First-principles data

Q: What does r²SCAN give for self-trapped holes (a peroxide at charge +2) in amorphous InGaZnO4 of low density (5.53 g/cm³) (on atoms within a few Å of an O site at the top of the valence band, originally bonded to Ga at 1.84 Å, Zn at 1.87 Å, Zn at 1.91 Å) (remark: a learned potential made the glass; not checked against measurements, and a related check on crystals missed; one site in one model; the holes would rather be in the valence band)?
A: The charge-state transition level (2+/0) under the CBM is 1.51 eV and the charge-state transition level (2+/0) referenced to the VBM is -0.02 eV.